Calculations on the (001) facet of orthorhombic scandium monosilicide (Pnma, no. 62) (7.9 Å film) with TASK yield a density of electronic states g(E) within roughly 0.2 eV on either side of the Fermi level of 0.627 states/eV per atom.
Calculations on the (010) facet of orthorhombic dicopper tin trisulfide (Imm2, no. 44) (22.8 Å film) with DFT-LDA yield a density of electronic states g(E) within roughly 0.2 eV on either side of the Fermi level of 0.051 states/eV per atom.
Calculations on Bi substituting for Se (next to 1 Ba, 3 Sn and 2 Sr) in BaSrSn2Se4 (P2/m) (1 in 16) with DFT-LDA (remark: doubtful: it includes the strain energy of another functional's geometry) yield an energy of substitution of 2.5 eV.
With r²SCAN-L, we obtain for tetragonal NbIrNiZn (I-4m2, no. 119) (remark: doubtful: the average over energy may be far from the value at the Fermi level itself, and can even change the other way) a density of electronic states g(E) within roughly 0.4 eV on either side of the Fermi level of 0.603 states/eV per atom.
With DFT (PBEsol), we obtain for an atomically thin sheet of Ta2WMo2S10 an electron work function of 5.8 eV.
With r²SCAN+D3(BJ), we obtain for the (10-10) facet of hexagonal Hf5In (P-62m, no. 189) (14.1 Å film) a calculated bandgap energy of 0.0 eV.
With r2SCAN meta-GGA, we obtain for a Zr_V^{0} center in monoclinic ZrVSe4 (P21, no. 4) (24-atom cell) a density of electronic states g(E) within roughly 0.4 eV on either side of the Fermi level of 0.283 states/eV per atom, a degree of spin polarisation around E_F of 55.12 %, a net μ_spin per cell of 3.258 μ_B and a highest spin moment of any atom of 1.523 μ_B.
With DFT-LDA, we obtain for a Sb_Te center in trigonal Bi2STeCl2 (P3m1, no. 156) (25% Sb) (remark: doubtful) a net μ_spin per cell of 0.428 μ_B and a highest spin moment of any atom of 0.104 μ_B.
Calculations on a Li_i^{0} center in monoclinic Li3SbNi2O6 (C2/m, no. 12) (36-atom cell) with vdW-DF-cx yield a net μ_spin per cell of 11 μ_B and a highest spin moment of any atom of 1.485 μ_B.
Calculations on Sb substituting for Si in FeSi2 (P4/mmm) (1 in 36) with OFR2 yield a density of electronic states g(E) within roughly 0.4 eV on either side of the Fermi level of 0.454 states/eV per atom.
With r²SCAN+D3(BJ)-ATM, we obtain for a Vac_V^{0} center in hexagonal V2AlN (P63/mmc, no. 194) (32-atom cell, from the pure elements) an energy of formation of 2.0 eV.
With r²SCAN+rVV10, we obtain for a Pd_V center in scheelite-type scandium orthovanadate (1 in 4) a net μ_spin per cell of 1 μ_B and a highest spin moment of any atom of 0.285 μ_B.
With HSE06 hybrid DFT, we obtain for a neutral Nb interstitial in Ba3YNb2O9 (P-3m1) (30-atom cell, from the pure elements) (remark: doubtful: it includes the strain energy of another functional's geometry) an energy of formation of 6.2 eV.
Calculations on Ge4SSe3 (P21/m) with HSE06 hybrid DFT yield an effective mass of electrons of 0.29 m_e.
Calculations on orthorhombic ordered CoNiGe0.5Si1.5 (Fmm2, no. 42) with r2SCAN meta-GGA yield a magnetic moment per atom of 0.1 Bohr magnetons per atom.
Calculations on rhombohedral NbCo3NiAg (R3m, no. 160) with r2SCAN meta-GGA (remark: doubtful) yield an enthalpy of formation of 0.0 eV per atom.